With PET-OMAD-S+D3(BJ) (machine-learned potential), we obtain for Hg3S2Se (C2, No. 5) a lowest optical phonon at the zone centre (negative if imaginary) of 23.35 cm⁻¹.